Calculated properties

rev-vdW-DF2 gives Rh(cod)(a) + O(a) → Rh(a) + cyclo[CH(O)CH2CH2CHCHCH2CH2CH](a) on the Rh(100) facet (cod: 1,5-cyclooctadiene) (remark: the saddle is only one stage's, and another may be higher; DFT didn't follow the whole path) a r(Rh···C) of the scissile bond in the transition structure of 2.05 angstrom, a carbon-oxygen distance in the activated complex (bond being formed) of 2.04 angstrom, a TS imaginary mode frequency with a frozen slab (absolute value) of 332 cm⁻¹, a net Bader charge on the adsorbate in the activated complex of -0.58 e and a ZPE difference between transition state and initial state of -0.08 eV.